First-principles data

1. W2Ir3B5 in Imm2: r2SCAN (remark: metallic, and in good metals electrons carry most of the heat) Pugh's ratio B/G 1.64, longitudinal sound velocity 6.13 km/s, transverse acoustic velocity 3.56 km/s, mean sound velocity v_m 3.95 km/s, characteristic Debye temperature Θ 534 K, amorphous limit of the lattice thermal conductivity 1.5 W/(m·K)
2. scandium chromium vanadium oxide (ScCr₂VO₆) in No. 146: r2SCAN+U net spin moment 0.2 μ_B/atom